Simulation summary

- Si(100)-(2×1), with one OH and one H on each dimer, and every OH on the same side of the row, O atom (in Cl2MoO2; bonded to Mo) of reacted MoO2Cl2 (inserted into a surface Si-Si bond), coverage 0.85 per nm²: r²SCAN on r²SCAN+rVV10 geometries (remark: other products may be lower; less sure, as electrons probably drifted into a level that the hole pulls down) Bader atomic charge q(O) in the core-hole final state, hole charge counted -0.51 e, increase in the adsorbate's Bader electron population with the core hole (an overestimate of the charge transfer) 0.65
- the gas-phase ion-pair formation e⁻ + ZrCl4(NMe3) → ZrCl4⁻ + NMe3⁺ + e⁻: ωB97M-V//ωB97X-D3(BJ) (remark: not checked against measurements) thermodynamic energy threshold E_thr at 0 K 7.09 eV
- amorphous indium gallium oxide with an atomic In:Ga ratio of 1:1, O atom (bonded to 3 In and 1 Ga; to 4 In and 1 Ga without the defect; 3.08 Å from the defect) at an O vacancy (charge 0; the missing O was bonded to 4 In; nearest metals In at 1.7 Å, In at 2.1 Å, In at 2.5 Å, In at 2.6 Å and Ga at 3.8 Å): DFT-r2SCAN (remark: such values missed their lab check; a learned potential made the glass; includes a lasting rearrangement of the glass; the sign means little, as η is near 1) C_Q (e²qQ/h) of ¹⁷O 1.50 MHz, asymmetry parameter η of the electric field gradient tensor 0.97
- a-In–Ga–Zn–O with cation ratio In:Ga:Zn = 4:1:1, In atom (bonded to 5 O; 3.52 Å from the defect) at interstitial H (charge -1; as a hydroxyl; nearest metals In at 2.3 Å, Zn at 2.4 Å, In at 2.6 Å, In at 2.7 Å and In at 3.4 Å): DFT-r2SCAN (remark: such values missed their lab check, which had only other elements; a learned potential made the glass; it may ionize in a larger cell; metals trap two of the electrons, and in HSE06 such forms are almost never as stable as charge +1; includes a lasting rearrangement of the glass) ¹¹⁵In nuclear quadrupole coupling constant (C_Q) -104 MHz, asymmetry parameter η of the electric field gradient tensor 0.75
- 2H-WSe2 in P63/mmc, O on Se's site next to interstitial H, 2H polytype, at the measured lattice, charge -1, atom: Se with 3 W at 2.52 Å, 3.3 Å from the defect: r²SCAN ΔSCF (remark: such values missed their lab check, which had only other elements) binding-energy shift of the Se 3d photoemission peak from its position in the defect-free material -0.54 eV, Se 3d BE shift due to initial-state effects, relative to the perfect lattice -0.43 eV, core-hole screening component of the selenium 3d XPS chemical shift vs. the defect-free crystal -0.11 eV
- reaction Al(CH3)2* → Al(CH3)* + CH3* on Al/Ni-terminated NiAl(110) precovered with 6.4 CH per nm², 0.94 nm² cell: harmonic transition-state theory on rev-vdW-DF2 (remark: this method missed its lab check on clean surfaces' barriers; the layer rearranges into a lower form than its reference; the layer has a lower arrangement that the search missed) log10 of the site-normalized backward rate constant in s⁻¹ at unit coverages, 300 °C 11.2
- a-In–Ga–Zn–O with cation ratio In:Ga:Zn = 3:2:1, In atom (bonded to 6 O at 2.10 to 2.30 Å), defect-free, quenched sample 2: HSE06 on r²SCAN geometries (remark: such values missed their lab check, which had only other elements; a learned potential made the glass) ¹¹⁵In nuclear quadrupole coupling constant (C_Q) 263 MHz
- amorphous InGaZnO4 of low density (5.24 g/cm³), Ga atom (bonded to 4 O at 1.82 to 1.85 Å), defect-free, quenched sample 5: HSE06 on r²SCAN geometries (remark: such values missed their lab check; a learned potential made the glass) ⁷¹Ga quadrupolar coupling constant C_Q -14.2 MHz
- amorphous In-Ga-Zn oxide (In:Ga:Zn = 3:1:1), O atom (bonded to 1 In and 2 Ga; to 2 In and 2 Ga without the defect; 1.95 Å from the defect) at an O vacancy (charge +2; the missing O was bonded to 1 In and 2 Ga; nearest metals Ga at 2.0 Å, In at 2.1 Å, Ga at 2.3 Å, Zn at 2.7 Å and In at 3.4 Å): DFT-r2SCAN (remark: such values missed their lab check; a learned potential made the glass) C_Q (e²qQ/h) of ¹⁷O 5.35 MHz, asymmetry parameter η of the electric field gradient tensor 0.33
- dissociative electron capture by gaseous CHF2CHF to give CHF2CH + F⁻, parent molecule: 1,2,2-trifluoroethyl radical: PBE0-D3(BJ)//ωB97X-D3(BJ) (remark: not checked against measurements) thermodynamic energy threshold E_thr at 0 K 1.93 eV
- 1,2,4-triazole adsorbed on amorphous Si3N4 with 4.3 NH2 and 4.3 NH per nm², coverage 0.86 per nm², intact: r²SCAN+rVV10 (remark: one small patch, and a learned potential made the glass; the surface is metastable, as it has a lower form) E_def(surface) 0.16 eV, distortion energy of the adsorbate, E_dist,ads 0.04 eV, ΔE_int of the deformed adsorbate and slab -1.29 eV, ΔEc,nl on adsorption (nonlocal dispersion term) -0.29 eV
- Mo5Si3 in I4/mcm, interstitial C: RPBE (remark: not checked against measurements) E_f − E_f,min for C sites, Mo-rich limit bounded by zero native defect formation energy 0.71 eV, E_f − E_f,min for C sites, Si-rich limit bounded by zero native defect formation energy 0.02 eV, relative formation energy of C (most stable site = 0) at chemical potentials midway between the two limits 0.00 eV
- amorphous Ta2O5 with 4.7 OH per nm², reaction O-[C4H12NSi]* + Ru(EtCp)2 → O-Ru(EtCp)* + [C4H12NSi]EtCp (Ru(EtCp)2 = bis(ethylcyclopentadienyl)ruthenium) at a full inhibitor layer of bis(dimethylamino)dimethylsilane (bound by SiMe2(NMe2)2 + H* → SiC4H12N* + C2H7N; 3.1 per nm²), 1.27 nm² cell, gas at 10 Pa: transition-state theory on HSE06-D3(BJ)//r²SCAN+rVV10 (remark: not checked against measurements; from a constrained structure, not a true saddle; one patch of a glass that a learned potential made; the slab has a lower form; with estimated vibrations) Arrhenius activation energy referenced to the adsorbed state at 250 °C 6.09 eV, log10(k/s⁻¹) from the adsorbed state at 250 °C -46.6, log10 of the reaction probability per surface collision at 250 °C -59.6
- β-Ga2O3 (C2/m) with 8.33% Nb occupancy of the Ga sublattice (N_Nb = 3.2×10²¹ cm⁻³), periodic array of neutral dopants, site beside 6 O, at the undoped r2SCAN lattice, site symmetry m, no spin-orbit coupling: DFT-r2SCAN (remark: not checked against measurements; dopant states pin the Fermi level, so the carrier count is an estimate) mean energy of the minority-spin Nb d level in the conduction band (above the valence band edge) 5.79 eV, bottom of the minority-spin Nb d level in the conduction band (above the valence band edge) 5.34 eV, top of the minority-spin Nb d level in the conduction band (above the valence band edge) 6.29 eV, occupied fraction of the Nb d-derived minority-spin level inside the conduction band 0.0 %, share on Nb of the minority-spin Nb d level in the conduction band 66 %
- Pca2₁ Hf0.5Zr0.5O2 with 6.25% Y on cation sites and 3.12% F on anion sites, stress-free, one quasi-random Hf15Zr15Y2O62F2 cell: DFT-PBEsol (remark: not checked against measurements) Hill-averaged bulk modulus 209 GPa, arithmetic mean of the Voigt and Reuss shear moduli 104 GPa
- Si3Ge in the P-4m2 structure with 2.08% substitution of Si by C (7.5×10²⁰ cm⁻³), ordered alloy, periodic array of neutral dopants, site beside 4 Si, at the undoped r2SCAN lattice, site symmetry -42m, no spin-orbit coupling: LAK on r²SCAN geometries (remark: not checked against measurements; another form is close in energy, and other methods may prefer it) number of free carriers each dopant contributes to the host bands 0.00